Formula  Space group  Case  Theory  Calculated minimum direct energy gap [eV]  experiment
Sb2Se2Te  R3m  sheet, 1 layer  PBE0@PBE  1.834  -
(11-20) Al2AsSb surface  P3m1  film thickness 6.3 Å  DFT (PBEsol)  0.843  -
BiCuSeO  P4/nmm  -  HSE06 hybrid DFT  1.519  -
(110) YAl2N3 surface  Cmc2_1  film thickness 5.0 Å  rev-vdW-DF2  1.500  -
Sn2NBr  Pmn21  -  PBE0@PBE  1.389  -
(110) 3C-silicon carbide surface  F-43m  H-terminated 9.3 Å slab  DFT (PBE)  2.037  bulk SiC (3C, F-43m): smallest direct gap = 6.0 eV (298 K)
C  Fd-3m  (110) surface, 10.1 Å film, hydrogen-capped  HSE06@PBE  2.833  bulk C (diamond, Fd-3m): smallest direct gap = 7.3 eV
Te2GeO6  P2_1/c  -  HSE06 hybrid DFT  5.333  -